Calculated properties

Y-site Li (LiY) in monoclinic YAl3N4 (yttrium aluminum nitride) (space group Cm, No. 8) (atomically ordered alloy) was studied in HSE06, where its distance from the Li atom to its nearest neighbour, N (charge -2) equals 1.99 Å and its displacement of the Li atom from the lattice site (charge -2) equals 0.04 Å.